Simulation summary

| Compound | System | Theory | Remark | Result |
|---|---|---|---|---|
| the reaction cyclo[C(CCH)CHCH(O)CHCH]* → cyclo[C(CC)CHCH(O)CHCH]* + H* on Ru(10-11) | - | optB88-vdW//rev-vdW-DF2 | not checked against measurements | reaction energy relative to isolated adsorbed species, without coadsorbate interactions -0.04 eV |
| clean (110) facet of Mo | reaction [C4H9O3P]H* + HfCl4 → [C4H9O3P]HfCl3* + HCl at a full inhibitor layer of butylphosphonic acid (bound by BuPO3H2 → PC4H10O3* + ½ H2; 5.9 per nm²), less one molecule per cell,, cell footprint 1.54 nm² | rev-vdW-DF2//r2SCAN+rVV10 | not checked against measurements; the reference layer relaxed to a lower form | net reaction energy with reactants and products at infinite separation 1.87 eV |
| Si(111) with a full layer of F, one on each top Si atom | etch step (*Si)SiF3 + F(g) → *Si• + SiF4(g) (F• breaking the last Si-Si back bond; once the site has reacted with 2 F2), simulation cell with a 1.15 nm² cross-section parallel to the surface | HSE06-D3(BJ)//r2SCAN+rVV10 | not checked against measurements; an adsorbed atom starts beneath the surface; its electronic state is in doubt | final-state energy before desorption, relative to the separated reactants -5.04 eV; product desorption energy 0.34 eV |
| Cu2O(100) with 5.6 bridging OH/nm² (model of native copper oxide) | reaction C6H11* + H2 → C6H12 + H* at a full inhibitor layer of 3-hexyne (bound by hexyne + H* → C6H11*; 2.8 per nm²), cell footprint 1.43 nm² | HSE06-D3(BJ)//r2SCAN+rVV10 | r2SCAN+rVV10 missed its lab check on layers' densities and losses; the gaseous product is hardly bound there | reaction energy from the separated reactants to the adsorbed products 1.37 eV |
| hydroxylated α-cristobalite SiO2(101) with 4.9 single silanols per nm² | reaction O-SiH(NMe2)2* + OH → O-Si(NMe2)2(OH)* + H (ligand's substitution by a radical; following O-H* + SiH(NMe2)3 → O-SiH(NMe2)2* + HNMe2; the grafted Si is bonded to one O of the surface), cell cross-section 1.63 nm² parallel to the surface | HSE06-D3(BJ)//r2SCAN+rVV10 | not checked against measurements | net reaction energy including product desorption, from separated reactants to separated products -1.58 eV; E(separated products, best site found) − E(separated reactants) -1.89 eV; product-complex energy relative to the separated reactants (products adsorbed, not yet desorbed) -1.61 eV; desorption energy of the gaseous product 0.03 eV |
| reaction C2* → 2 C* on N-terminated ε-TaN(10-11) | - | r2SCAN+rVV10//rev-vdW-DF2 | not checked against measurements | reaction energy relative to isolated adsorbed species, without coadsorbate interactions 1.16 eV |
| hydroxylated m-ZrO2(-111) with 4.5 × 10¹⁴ bridging OH/cm² | reaction MoO2Cl2 → MoO2Cl* + Cl*, cell footprint 1.33 nm² | ωB97M-V//r2SCAN+rVV10 | not checked against measurements; other bonds change too | reaction energy from the separated reactants to the adsorbed products -2.58 eV |
| phosphorus-doped oxide (PSG) with 1 P per 8 Si (Si32P4O74 cell) | reaction Si-O + H2O → Si-OH + H-O of one molecule with one Si-O bond, one representative site, d(Si–O) = 1.6 Å, ∠Si–O–Si = 161°, attacked Si bound to 4 O, leaving O to 2 Si | rev-vdW-DF2 on r2SCAN+rVV10 geometries | the same calculation in r2SCAN+rVV10 missed its lab check on reaction energies; the glass is a bond-switching model | energy of reaction from the separated gas molecule and glass, negative when energetically favored 0.49 eV |
| decomposition of chemisorbed or physisorbed CH3CHNCH3 to surface-bound CH3CNCH3 and H on Ni/Si-terminated NiSi(111) | - | RPBE//rev-vdW-DF2 | not checked against measurements | reaction energy relative to isolated adsorbed species, without coadsorbate interactions -0.21 eV |
| amorphous Si3N4 with 4.3 NH2 and 4.3 NH per nm² | reaction N-[C4H8O]* + Hf(NEtMe)4 → N-Hf(NEtMe)3* + [C4H8O]NEtMe* (Hf(NEtMe)4 = tetrakis(ethylmethylamido)hafnium) at a full inhibitor layer of butanal (bound by butanal → C4H8O*; 0.9 per nm²), 1.16 nm² cell | HSE06-D3(BJ)//r2SCAN+rVV10 | not checked against measurements; its edge-sharing tetrahedra may be unusually reactive; one patch of a glass that a learned potential made; the slab has a lower form | reaction energy from the separated reactants to the adsorbed products -0.23 eV |
| surface reaction Si3H8_ads → SiH3SiHSiH3_ads + H_ads on C54-type TiSi2(131) terminated by both Si and Ti atoms (axis convention a < b < c) | - | r2SCAN+rVV10//rev-vdW-DF2 | not checked against measurements | reaction energy relative to isolated adsorbed species, without coadsorbate interactions -0.60 eV |
| H atom transfer from adsorbed C2H6 to the Al-terminated Al3Ta(110) surface, leaving C2H5* | - | r2SCAN+rVV10//rev-vdW-DF2 | not checked against measurements | reaction energy relative to isolated adsorbed species, without coadsorbate interactions 0.64 eV |
| borophosphosilicate glass with three B and two P to 14 Si (modelled as Si28B6P4O75) | reaction Si-O + H2 → Si-H + H-O of one molecule with one Si-O bond, at one 1.61 Å bond picked for a low transition state, with the attacked Si bonded to 4 O, and the leaving O to 2 Si at an angle of 149° to the bond | r2SCAN+rVV10 | this method missed its lab check on reaction energies; the glass is a bond-switching model | energy of reaction from the separated gas molecule and glass, negative when energetically favored 0.91 eV |
| α-Al2O3 (0001), clean surface | etch step HF(g) → F (on 1 Al) + H (on 1 O) (HF splitting its H-F bond, starting over Al and O), simulation cell with a 1.37 nm² cross-section parallel to the surface | ωB97M-V//r2SCAN+rVV10 | not checked against measurements | reaction energy with the separated reactants as the zero of energy -2.37 eV |
| clean (110) facet of W | reaction [C3H8N]* + HfCp(NMe2)3 → NMe2* + [C3H8N]Hf(C5H5)(NMe2)2* (HfCp(NMe2)3 = (cyclopentadienyl)tris(dimethylamido)hafnium) at a full inhibitor layer of trimethylamine (bound by NMe3 → C3H8N* + ½ H2; 3.4 per nm²), less one molecule per cell,, cell footprint 1.48 nm² | optB88-vdW//r2SCAN+rVV10 | not checked against measurements; a product has no bond to the surface, and might desorb | reaction energy from the separated reactants to the adsorbed products -0.16 eV |
| the reaction NH3* → NH2* + H* on Ir(111) precovered with 7.8 NH per nm² | 1.03 nm² cell | optB88-vdW//rev-vdW-DF2 | not checked against measurements | reaction energy relative to isolated adsorbed species, without coadsorbate interactions 0.33 eV |
| the reaction CH3CH(CH3)NCHCNCH(CH3)CH3* → CH3CH(CH3)NCHC* + CH3CH(CH3)N* on Si-terminated CoSi2(111) | - | optB88-vdW//rev-vdW-DF2 | not checked against measurements | reaction energy relative to isolated adsorbed species, without coadsorbate interactions 0.47 eV |
| clean (111) facet of Cu | reaction Mo(NtBu)2(NMe2)2 → C12H29MoN4* + H* (by C-H scission; Mo(NtBu)2(NMe2)2 = bis(tert-butylimido)bis(dimethylamido)molybdenum), cell footprint 1.48 nm² | optB88-vdW//r2SCAN+rVV10 | not checked against measurements | energy change from isolated reactants to adsorbed products, surface annealed -0.75 eV |
| reaction Mo(PF3)6* → Mo(PF3)5* + PF3* on Si-terminated tetragonal MoSi2(112) precovered with 15.7 Si per nm² | 1.65 nm² of surface per periodic cell | optB88-vdW//rev-vdW-DF2 | this method puts whole depositions too far uphill; the surface itself rearranges; the layer rearranges into a lower form than its reference; the search may have missed a lower arrangement of the layer; the layer is metastable | reaction energy relative to isolated adsorbed species, without coadsorbate interactions -0.79 eV |
| OH-terminated amorphous HfO2 (6.7 OH nm⁻²) | reaction O-H* + SiMe3(NMe2) → O-SiMe3* + HNMe2 (SiMe3(NMe2) = (dimethylamino)trimethylsilane), cell footprint 1.19 nm² | r2SCAN+rVV10 | not checked against measurements; one patch of a glass that a learned potential made | reaction energy from the separated reactants to the adsorbed products -1.16 eV |
| fragmentation of surface-bound Mo(OH)Cl into surface-bound MoCl and OH on the (001) face of beta-Mo2N terminated by molybdenum and nitrogen | - | RPBE//rev-vdW-DF2 | this method puts whole depositions too far uphill | reaction energy relative to isolated adsorbed species, without coadsorbate interactions 0.58 eV |
| the reaction CH3CN* + O* → CH2CN* + OH* on Co(0001) | - | r2SCAN+rVV10//rev-vdW-DF2 | not checked against measurements | reaction energy relative to isolated adsorbed species, without coadsorbate interactions 0.56 eV |
| AlFI2* dissociation to AlI2* + F* on the (110) face of the γ phase of TiAl, Al-terminated | - | rev-vdW-DF2 | this method puts whole depositions too far uphill | reaction energy relative to isolated adsorbed species, without coadsorbate interactions 0.31 eV |
| bare TiN(100) | reaction [C4H12NSi]* + Mo(NtBu)2(NMe2)2 → NMe2* + [C4H12NSi]Mo(NtBu)2(NMe2)* (Mo(NtBu)2(NMe2)2 = bis(tert-butylimido)bis(dimethylamido)molybdenum) at a full inhibitor layer of bis(dimethylamino)dimethylsilane (bound by SiMe2(NMe2)2 → SiC4H12N* + C2H6N*; 1.1 per nm²), 1.78 nm² cell | optB88-vdW//r2SCAN+rVV10 | not checked against measurements; other bonds change too | reaction energy from the separated reactants to the adsorbed products 0.73 eV |